Calculated properties

With GGA-PBEsol, we obtain for YScSe2O6F2 (space group Pm) an electron effective mass m* of 2.36 m0. Calculations on InGaTeS (space group Pm) with r2SCAN+D3(BJ) yield a K_0 of 29 GPa.